DFT results

In6Al2N4AsP3 (Cm)
functional: r2SCAN
excess enthalpy over a mechanical mixture of Pm In$_{3}$AlN$_{2}$As$_{2}$ and Pm In$_{3}$AlN$_{2}$P$_{2}$: -0.688 meV atom⁻¹